Calculated properties

We ran PBE on Y<sub>2</sub>Hf<sub>4</sub>O<sub>11</sub> [C2, #5] and found that its crystallographic density D<sub>x</sub> is 8.44 g/cc, its formation energy with respect to competing phases is 43 meV atom⁻¹ and its cohesive energy (E<sub>coh</sub>) is 7.50 eV per atom.